Calculations on a sheet of BiTeI in P63mc (4 layers) with PBE0@PBE yield a theoretical smallest direct gap of 1.775 eV. In experiments on bulk BiTeI (P-3m1), the band gap is 0.38 eV.
With rVV10, we obtain for a two-dimensional crystal of SiSnTe in #129 (2-layer stack) a work function of 5.07 eV.
With PBE, we obtain for the (001) face of Ge2NiRu in #4 (9.5 Å thick film) (remark: doubtful: it includes the strain energy of another functional's geometry) a surface energy of 1.80 J/m².
With WC, we obtain for a sheet of ZrSnS2Se2 (remark: doubtful) a work function of 5.95 eV.
Calculations on the (11-20) surface of InGaSb2 in P3m1 (8.9 Å film) with PET-OMat-S (machine-learned potential) yield a surface energy of 0.32 J/m².
Calculations on Br2Cl3F5Na8Tl2 in #6 with BLYP (remark: doubtful: it includes the strain energy of another functional's geometry) yield a formation energy of -2.17 eV per atom.
With LDA, we obtain for a two-dimensional crystal of S2Zr in #186 (1L) a cleavage energy of 0.26 J/m².
With PBE, we obtain for Mg3MnNi8Sn4 in #221 a formation energy of -0.26 eV per atom.
With MACE-MPA-0 (machine-learned potential), we obtain for AlNbO4 in #60 a shear modulus (Hill average) of 91.40 GPa, a Young's modulus (Hill average) of 239.2 GPa, a Poisson's ratio (Hill average) of 0.308, a longitudinal speed of sound in a polycrystal of 8.236 km/s, a transverse speed of sound in a polycrystal of 4.335 km/s and an elastic Debye temperature of 659.8 K.
With PBEsol, we obtain for chromium-site vanadium in CrMnSb2 in #58 (25% V doping) a lattice constant a of 5.583 Å, a lattice constant b of 6.921 Å, a lattice constant c of 3.964 Å, a mean distance from the doped site to its 8 nearest neighbours of 2.721 Å and a change in volume per atom of 1.019 %.
With r2SCAN, we obtain for the (0001) face of rhombohedral In2O3 (9.8 Å thick film) an ionization potential of 6.55 eV. Experiment gives In2O3 (Ia-3) an ionisation energy of 8.15 eV.
With LDA, we obtain for the (0001) face of β-N4Si3 (4.4 Å thick film) an electron affinity of 4.86 eV. Experimentally, N4Si3 (amorphous) has an electron affinity of 2 eV.
Calculations on Mo7N8Ta in #156 with PBE yield a density of states within about 0.4 eV of the Fermi level of 0.454 states/eV per atom.
Calculations on Ge2SeSnTe2 in #8 with r2SCAN yield a lattice constant a of 7.864 Å, a lattice constant b of 4.205 Å and a lattice constant c of 10.31 Å.
With HSE03, we obtain for the (010) surface of In3PSb2 in Imm2 (6.7 Å film) an ionization potential of 5.05 eV.
Calculations on a two-dimensional crystal of FeOCl-type BrNZr (3-layer stack) with r2SCAN+D3(BJ) yield a mean distance to the nearest neighbour of 2.346 Å, a height between the outermost atoms of 23.40 Å and a mean spacing of the layers of 8.722 Å.